Task: estimate the HSE06 result for the (11-20) surface of Pb2CdSnSe4 (space group R3m) (6.3 Å film).
Answer: calculated E_gap 0.65 eV

Q: What does r2SCAN+rVV10 give for In2SiS2Se (space group P-1)?
A: The mh* (harmonic average over directions) is 0.724 m0.